tetragonal YNbO4 [I41/amd, tetragonal]
functional: GGA-PBEsol
mean electron mass: 0.99 m_e

cubic VO2 [Fm-3m, cubic]
functional: r²SCAN
net moment: 0.3 μB/atom